Calculated properties

KSrVO$_{4}$(101) surface [P2$_{1}$2$_{1}$2$_{1}$, no. 19] was studied in r²SCAN, where its E$_{surf}$ equals 0.6 J m-2.
Within r2SCAN+rVV10, ordered In$_{0.5}$Ga$_{0.5}$Bi(211) surface [I-42d, no. 122] is found to have an E$_{surf}$ of 0.5 J m-2.
Within r²SCAN, Lu$_{2}$RuSn$_{2}$ [Pbam, no. 55] is found to have a ρ of 10.11 g cm⁻³, a decomposition energy (negative if stable) of 77 meV per atom, a cohesive energy E$_{c}$ of 4.89 eV per atom and a DOS at the Fermi level of 0.41 per eV per atom.
B2 CoAl [Pm-3m, no. 221] was studied in r²SCAN, where its volume per atom equals 11 Å3/atom.
Within HSE, chalcopyrite ZnSiAs$_{2}$ [I-42d, no. 122] is found to have a net spin moment of 0.0 μ_B/atom.
ZrAu$_{4}$(100) surface [Pnma, no. 62] was studied in r²SCAN, where its work function φ equals 4.7 eV.
Within r2SCAN+rVV10, TiAs [P6$_{3}$/mmc, no. 194] is found to have a ΔE$_{f}$ of -1.1 eV per atom.
Nd$_{2}$ScSi$_{2}$(001) surface [P4/mbm, no. 127] was studied in r²SCAN, where its E$_{surf}$ equals 1.4 J m-2.